Computed values

We ran DFT (r2SCAN) on orthorhombic Y-Ru-Cu compound Y6Ru5Cu (No. 71) and found that its average volume of yttrium atoms by Bader partitioning is 14.7 Å^3, its average volume of ruthenium atoms by Bader partitioning is 25.5 Å^3 and its average volume of copper atoms by Bader partitioning is 21.1 Å^3.

When ZnO (F-43m) is calculated with DFT (r2SCAN), the average volume of zinc atoms by Bader partitioning is 10.5 Å^3 and the average volume of oxygen atoms by Bader partitioning is 13.1 Å^3.

We ran DFT (r2SCAN) on orthorhombic Sr-Pd-Pt-Sn compound Sr2PdPtSn4 (No. 38) and found that its average volume of strontium atoms by Bader partitioning is 20.1 Å^3, its average volume of palladium atoms by Bader partitioning is 23.4 Å^3, its average volume of platinum atoms by Bader partitioning is 27.0 Å^3 and its average volume of tin atoms by Bader partitioning is 28.1 Å^3.

We ran DFT (r2SCAN) on orthorhombic Sc-Pd compound ScPd2 (No. 62) and found that its average volume of scandium atoms by Bader partitioning is 10.1 Å^3 and its average volume of palladium atoms by Bader partitioning is 19.5 Å^3.

When triclinic C14H18BrClN2 (No. 2) is calculated with r2SCAN+rVV10, the average volume of carbon atoms by Bader partitioning is 9.7 Å^3, the average volume of hydrogen atoms by Bader partitioning is 6.0 Å^3, the average volume of nitrogen atoms by Bader partitioning is 10.8 Å^3, the average volume of bromine atoms by Bader partitioning is 33.9 Å^3 and the average volume of chlorine atoms by Bader partitioning is 36.9 Å^3.

We ran DFT (r2SCAN) on hexagonal yttrium nickel silicide YNiSi (No. 187) and found that its average volume of yttrium atoms by Bader partitioning is 15.2 Å^3, its average volume of nickel atoms by Bader partitioning is 18.7 Å^3 and its average volume of silicon atoms by Bader partitioning is 20.6 Å^3.

We ran r2SCAN+rVV10 on K2Ni(C4O2S2)2·2H2O (P21/c) and found that its average volume of potassium atoms by Bader partitioning is 19.5 Å^3, its average volume of nickel atoms by Bader partitioning is 14.9 Å^3, its average volume of hydrogen atoms by Bader partitioning is 2.7 Å^3, its average volume of carbon atoms by Bader partitioning is 9.0 Å^3, its average volume of oxygen atoms by Bader partitioning is 18.7 Å^3 and its average volume of sulfur atoms by Bader partitioning is 27.4 Å^3.

We ran r2SCAN+rVV10 on Tl2Y2Te3Se (P3m1) and found that its average volume of thallium atoms by Bader partitioning is 32.2 Å^3, its average volume of yttrium atoms by Bader partitioning is 16.2 Å^3, its average volume of tellurium atoms by Bader partitioning is 42.8 Å^3 and its average volume of selenium atoms by Bader partitioning is 36.4 Å^3.